DFT results

a bilayer of HfSSe (S-Hf-Se from the bottom) on HfSe2 in AbC CaB stacking, sites lettered from the bottom, anions in capitals, strained to a common lattice
functional: LDA
remark: not checked against measurements; rough, as the gap is nearly or fully closed
energy difference ΔE from the AbC AbC configuration: 75.11 meV per unit cell
interlayer separation measured between the facing planes of atoms: 3.443 Å
electrostatic potential jump from the vacuum below to the vacuum above: -78.1 mV

AbC CaB-stacked ZrSSe on ZrS₂, with ZrSSe ordered Se-Zr-S from the bottom, stacking order: bottom → top, anions: uppercase, in-plane lattices: strained to match
functional: optB86b-vdW
remark: not checked against measurements; sensitive to the choice of valence shells
energy difference ΔE from the AbC AbC configuration: 82.36 meV per unit cell
interlayer separation measured between the facing planes of atoms: 3.527 Å

HfSSe-on-SnS₂ heterobilayer at a fractional upper-layer shift of 7/12 of the long unit-cell diagonal from the AbC CaB registry, HfSSe ordered S-Hf-Se bottom to top, heterostructure strained to a common lattice, labels start at the bottom plane, capital letters mark anions, AbC AbC stacking sits at 1/3
functional: r2SCAN+rVV10
remark: not checked against measurements
energy difference ΔE from the AbC AbC configuration: 17.81 meV per unit cell
interlayer separation measured between the facing planes of atoms: 3.167 Å
electrostatic potential jump from the vacuum below to the vacuum above: -6.8 mV

parallel bilayer of CdI2-type ZnBr2 on ZrSe2 midway between AbC AbC and AbC BcA stacking, stacking order: bottom → top, anions: uppercase, in-plane lattices: strained to match
functional: optB86b-vdW
remark: not checked against measurements; sensitive to the choice of valence shells
energy difference ΔE from the AbC AbC configuration: 19.41 meV per unit cell
interlayer separation measured between the facing planes of atoms: 3.259 Å

a bilayer of ZrSSe (Se-Zr-S from the bottom) on ZrSSe (S-Zr-Se from the bottom) in AbC BcA stacking, sites lettered from the bottom, anions in capitals
functional: LDA
remark: not checked against measurements
energy difference ΔE from the AbC AbC configuration: 53.32 meV per unit cell
interlayer separation measured between the facing planes of atoms: 3.042 Å
interlayer shear mode of rigid layers: 9.4 cm⁻¹
rigid-layer compressional mode frequency: 35.7 cm⁻¹

HfSSe (S-Hf-Se from the bottom) on ZrS₂ bilayer with the top layer displaced halfway from the AbC AbC toward the AbC BcA stacking, stacking order: bottom → top, anions: uppercase, in-plane lattices: strained to match
functional: LDA
remark: not checked against measurements
energy difference ΔE from the AbC AbC configuration: 31.22 meV per unit cell
interlayer separation measured between the facing planes of atoms: 2.960 Å
electrostatic potential jump from the vacuum below to the vacuum above: -3.4 mV

SnSSe (Se-Sn-S from the bottom) on SnS₂ bilayer with the SnS₂ layer on AbC and the SnSSe layer on BcA sites, stacking order: bottom → top, anions: uppercase, in-plane lattices: strained to match
functional: HSE06-D3(BJ) on r2SCAN+rVV10 geometries
remark: not checked against measurements; sensitive to the layer spacing, which this method didn't relax
energy difference ΔE from the AbC AbC configuration: 16.61 meV per unit cell

two-layer slab of CdI₂-type PbCl₂ stacked parallel as AbC BcA, stacking notation starts at the bottom, capitals mark anions
functional: HSE06-D3(BJ) on r2SCAN+rVV10 geometries
remark: not checked against measurements; sensitive to the layer spacing, which this method didn't relax
energy difference ΔE from the AbC AbC configuration: -20.87 meV per unit cell

ZrSSe (Se-Zr-S from the bottom) on SnSe₂ bilayer with the SnSe₂ layer on AbC and the ZrSSe layer on BcA sites, stacking order: bottom → top, anions: uppercase, in-plane lattices: strained to match
functional: HSE06-D3(BJ) on r2SCAN+rVV10 geometries
remark: not checked against measurements; sensitive to the layer spacing, which this method didn't relax
energy difference ΔE from the AbC AbC configuration: 25.65 meV per unit cell

parallel bilayer of CdI2-type ZnBr2 on ZrS2 midway between AbC AbC and AbC BcA stacking, stacking order: bottom → top, anions: uppercase, in-plane lattices: strained to match
functional: r2SCAN+rVV10
remark: not checked against measurements
energy difference ΔE from the AbC AbC configuration: 15.84 meV per unit cell
interlayer separation measured between the facing planes of atoms: 3.273 Å
electrostatic potential jump from the vacuum below to the vacuum above: 80.2 mV

ZrSSe (Se-Zr-S from the bottom) on SnS₂ bilayer with the top layer displaced halfway from the AbC AbC toward the AbC BcA stacking, stacking order: bottom → top, anions: uppercase, in-plane lattices: strained to match
functional: optB86b-vdW
remark: not checked against measurements; sensitive to the choice of valence shells
energy difference ΔE from the AbC AbC configuration: 26.82 meV per unit cell
interlayer separation measured between the facing planes of atoms: 3.103 Å

parallel bilayer of CdI2-type ZnBr2 on SnS2 in AbC CaB stacking, stacking order: bottom → top, anions: uppercase, in-plane lattices: strained to match
functional: LDA
remark: not checked against measurements
energy difference ΔE from the AbC AbC configuration: 54.52 meV per unit cell
interlayer separation measured between the facing planes of atoms: 3.701 Å
electrostatic potential jump from the vacuum below to the vacuum above: 33.8 mV

bilayer of BiTeI (I-Bi-Te from the bottom) on BiTeI (Te-Bi-I from the bottom) in AbC BcA stacking, stacking notation starts at the bottom, capitals mark anions
functional: optB86b-vdW
remark: not checked against measurements; sensitive to the choice of valence shells
energy difference ΔE from the AbC AbC configuration: 3.29 meV per unit cell
interlayer separation measured between the facing planes of atoms: 3.308 Å

0°-aligned CdCl₂-on-SnSe₂ heterobilayer with AbC-BcA stacking order, stacking order: bottom → top, anions: uppercase, in-plane lattices: strained to match
functional: optB86b-vdW
remark: not checked against measurements; sensitive to the choice of valence shells
energy difference ΔE from the AbC AbC configuration: 3.99 meV per unit cell
interlayer separation measured between the facing planes of atoms: 3.096 Å